| crystal | space group | theory | bulk modulus B [GPa] |
|---|---|---|---|
| CaAuGe | No. 62 | r²SCAN | 75 |
| half-Heusler NbCoSn | - | r²SCAN+rVV10 | 174 |
| Zr3TlC | Cmcm | r²SCAN | 130 |
| LaSc2Te4 | No. 62 | r²SCAN+rVV10 | 57 |
| chalcopyrite LiInS2 | No. 122 | r²SCAN+rVV10 | 43 |
| ThPdAl | P-62m | r²SCAN | 111 |
| HfVW | No. 74 | r²SCAN | 195 |
| Ba16CrGe16Si15 | No. 146 | r²SCAN | 51 |
| Th2FeAl4Ge2 | No. 139 | r²SCAN | 93 |
| Ba12PtAu6 | No. 148 | r²SCAN+rVV10 | 22 |
| Cu4SnP10 | No. 160 | r²SCAN+rVV10 | 68 |
| Fe5Pd | No. 65 | r²SCAN | 181 |
| GeVO2 | No. 12 | r²SCAN+U | 132 |
| MgRu2Si | No. 225 | r²SCAN | 212 |
| Ba3ZnO4 | No. 167 | r²SCAN | 77 |
| La7Os4C9 | No. 12 | r²SCAN | 108 |
| MnIrO4 | No. 109 | r²SCAN | 270 |
| CaBi4O8 | No. 2 | r²SCAN | 58 |
| ZrPd4Au4 | No. 139 | r²SCAN | 166 |
| CuZn3InS5 | No. 20 | r²SCAN+rVV10 | 80 |
| PtIn15Se16S8 | No. 8 | r²SCAN+rVV10 | 18 |
| Hf2TiCo2Si3 | No. 63 | r²SCAN | 173 |
| ScMg3Au2 | No. 26 | r²SCAN | 72 |
| MgRuSb | P4/nmm | r²SCAN | 97 |